Computed values

At the RPA@r2SCAN level, the zinc gallium aluminum oxide ZnGaAlO$_4$ (space group Imma, orthorhombic) (remark: doubtful: it includes the strain energy of another functional's geometry) shows a ΔH$_f$ of -2.5 eV per atom.

According to DFT (PBEsol), the point defect Lu$_{\mathrm{Ba}}$ (8-fold site) in barium nickel oxide Ba$_6$Ni$_5$O$_{15}$ (space group R32, rhombohedral) (sublattice concentration 1/6) has a calculated HOMO-LUMO gap of 0.019 eV.

At the DFT (r2SCAN) level, the point defect V$_{\mathrm{Rh}}$[0] (10-fold site) in Rh$_5$In$_7$ intermetallic (space group I4mm, tetragonal) (36-atom supercell) shows a DOS within ~0.4 eV of E$_F$ of 0.532 states/eV per atom.

At the PET-OMat-S (machine-learned potential) level, Li3AcAs2 (space group C2/m) shows an isotropic shear modulus μ (Hill approximation) of 34.84 GPa, a Hill Young's modulus E$_H$ of 84.02 GPa, an isotropic Poisson ratio (VRH) of 0.206, a polycrystalline P-wave velocity of 4.196 km/s, a transverse elastic wave velocity in the polycrystal of 2.553 km/s and a θ$_D$^el of 306.4 K.

According to DFT (r2SCAN), the point defect Ca$_{\mathrm{Ba}}$ in barium tungsten indium oxide Ba$_2$WInO$_6$ (space group Fm$\bar{3}$m, cubic) (sublattice concentration 1/8) has a cell parameter a of 8.235 Å, an avg. dopant–NN distance (12 neighbors) of 2.862 Å and a volumetric strain based on volume per atom of -0.977 %.

According to DFT (PBEsol), the point defect V$_{\mathrm{Y}}$[0] (12-fold site) in yttrium platinum silicide Y$_2$Pt$_5$Si$_2$ (space group P4/mmm, tetragonal) (36-atom supercell) has a DOS within ~0.4 eV of E$_F$ of 0.411 states/eV per atom.

At the DFT (PBEsol) level, Si substituting for Sb in Mn2Ni9Sb (space group P4/mmm) (1 in 4) shows a DOS within ~0.4 eV of E$_F$ of 0.997 states/eV per atom, a spin polarisation near the Fermi level of 10.70 %, a total magnetic moment per cell of 37.58 μ_B and a maximum site-projected spin moment of 3.143 μ_B.

According to DFT (PBEsol), the (100) facet of rubidium lithium selenide RbLiSe (space group P4/nmm, tetragonal) (film thickness 16.0 Å) has an electron affinity χ of 1.9 eV.

At the hybrid DFT (HSE06) level, Al substituting for Zn (site 2 of 3) in CaSc2Zn9 (space group C2/m) (1 in 27) shows a DOS within ~0.4 eV of E$_F$ of 0.420 states/eV per atom.

According to MS-PBEl, the hafnium niobium vanadium nitride HfNb$_2$VN$_4$ (space group P3m1, trigonal) has a DOS within ~0.4 eV of E$_F$ of 0.304 states/eV per atom.

According to DFT (PBEsol), the point defect In$_{\mathrm{i}}$[0] in SrIn$_5$ intermetallic (space group F$\bar{4}$3m, cubic) (24-atom supercell) has a DOS within ~0.4 eV of E$_F$ of 0.470 states/eV per atom.

At the hybrid DFT (HSE06) level, CuAlSSe (space group Cc) shows a cell parameter a of 7.760 Å, a unit-cell parameter b of 7.761 Å, a c lattice constant of 6.597 Å, a ρ$_{calc}$ of 4.136 g cm⁻³, a nearest-neighbor distance averaged over all atoms of 2.313 Å and a lattice angle β of the conventional cell of 125.5 degrees.